monoclinic C₇H₅CuN₄S in P2₁/c | r2SCAN+rVV10 | electrons per atom (filled shells, Cu 3d): 9.7 | band centre from the valence band top (filled shells, Cu 3d): -1.36 eV | electrons per atom (filled shells, C 2p): 2.5 | band centre from the valence band top (filled shells, C 2p): -6.25 eV | electrons per atom (filled shells, N 2p): 2.8 | band centre from the valence band top (filled shells, N 2p): -6.38 eV